First-principles data

Crystal & Space group & System & Method & Result & measured \\
\hline
In6PAs2Sb3 & Cm & - & PET-OMat-S (machine-learned potential) & volume per atom 32.5 Å^3/atom & - \\
trigonal Hg3Mn3S4Te2 & P3m1 & - & optPBE-vdW & magnetic moment 1.25 μB per atom & - \\
rhombohedral CrN5Zr4 & R-3m & ε_[0001] = +2.4%, uniaxial & DFT-PBEsol & avg. transverse strain εT -0.631 % & - \\
cubic Cd7Ir3 & Im-3m & - & SevenNet-l3i5 (machine-learned potential) & ΔHf 0.09 eV per atom & - \\
cubic Ne & Im-3m & +3% biaxial (001) strain at constant perpendicular cell length & rVV10 & electron band mass 0.76 m0 & unstrained Ne (solid, Fm-3m): electron mass 0.5 m_e (from Wannier series of Xe impurity, impurity exciton spectra) \\
triclinic C6H12N2PdS4 & P-1 & ε_biax = -3% in the (100) plane & r²SCAN+D3(BJ) & reciprocal of the direction-averaged inverse hole effective mass 2.509 m0; strain energy 1.200 meV per atom; half-trace of the in-plane stress tensor (compression negative) -0.454 GPa & - \\
rhombohedral F3O3Rb3Te & R3 & - & DFT-r2SCAN & electron band mass 0.68 m0 & - \\
Zr3As4 & I-43d & - & PET-OMat-S (machine-learned potential) & longitudinal sound velocity vl (polycrystalline) 5.005 km/s; transverse elastic wave velocity in the polycrystal 2.598 km/s; Debye temperature from elastic constants 320.9 K & - \\